{"compound": "tetragonal W₃Si₄ (tungsten silicide)", "space_group": "I4/mmm", "system": "(110) slab", "method": "r2SCAN", "work function Φ [eV]": 4.4}
{"compound": "tetragonal intermetallic Fe₂RhPd", "space_group": "I4/mmm", "system": "(112) slab", "method": "r2SCAN", "work function Φ [eV]": 4.7}
{"compound": "rhombohedral La₂Rh₃Ge (lanthanum rhodium germanide)", "space_group": "R-3m", "system": "(20-25) slab", "method": "PBEsol", "work function Φ [eV]": 3.3}
{"compound": "monoclinic K₂V₂S₅ (potassium vanadium sulfide)", "space_group": "C2/c", "system": "(10-1) slab", "method": "r²SCAN+rVV10", "work function Φ [eV]": 4.6}
{"compound": "hexagonal intermetallic LaGaAl", "space_group": "P6/mmm", "system": "(10-12) slab", "method": "r2SCAN", "work function Φ [eV]": 3.7}
{"compound": "LuRu3B2", "space_group": "P6/mmm", "system": "(21-31) surface", "method": "r2SCAN", "work function Φ [eV]": 4.2}
{"compound": "cubic intermetallic MgFeIr₂", "space_group": "Fm-3m", "system": "(311) slab", "method": "r2SCAN", "work function Φ [eV]": 3.9}
{"compound": "cubic ScPtAs (scandium platinum arsenide)", "space_group": "F-43m", "system": "(100) slab", "method": "r2SCAN", "work function Φ [eV]": 4.1}
{"compound": "rhombohedral intermetallic Fe₅Co₄Sn", "space_group": "R-3m", "system": "(0001) slab", "method": "r2SCAN", "work function Φ [eV]": 4.5}
{"compound": "ScSnO2", "space_group": "R-3m", "system": "(01-18) surface", "method": "r2SCAN", "work function Φ [eV]": 3.9}
{"compound": "ZrTiVCrGe2", "space_group": "P21/m", "system": "(210) surface", "method": "r2SCAN", "work function Φ [eV]": 4.4}
{"compound": "hexagonal intermetallic Lu₂Fe₉Ga", "space_group": "P-6m2", "system": "(11-20) slab", "method": "r2SCAN", "work function Φ [eV]": 3.8}
{"compound": "TiMo2Fe2Ru4Zn2Sb", "space_group": "I4/mmm", "system": "(100) surface", "method": "r2SCAN", "work function Φ [eV]": 4.5}
{"compound": "orthorhombic Hg₂PoTe", "space_group": "Cmmm", "system": "(100) slab", "method": "r²SCAN+rVV10", "work function Φ [eV]": 4.8}
{"compound": "hexagonal Lu₂Fe₃Co₄B₃ (lutetium iron cobalt boride)", "space_group": "P6/mmm", "system": "(10-12) slab", "method": "r2SCAN", "work function Φ [eV]": 4.1}
{"compound": "monoclinic LuCoC (lutetium cobalt carbide)", "space_group": "P2₁/c", "system": "(101) slab, no spin", "method": "PBEsol", "work function Φ [eV]": 3.2}